Calculated properties

DFT (PBEsol) gives Ti3Fe2Co in Cm, No. 8 (using the Mn3Fe2Co cell parameters) a magnetic moment per atom of 0.23 Bohr magnetons per atom.
r2SCAN meta-GGA gives ZrSi4C5 in R3m, No. 160 a volume per atom of 11.5 A^3/atom.
sX-LDA predicts that In3BP3As in Amm2, No. 38 (remark: doubtful: the gap is so narrow that the bands may be crossed or inverted) has a calculated minimum direct energy gap of 0.048 eV.
G0W0+BSE predicts that KYHfTiO6 in F-43m, No. 216 (4 GPa) has a RI at 589 nm (incl. excitons) of 2.240.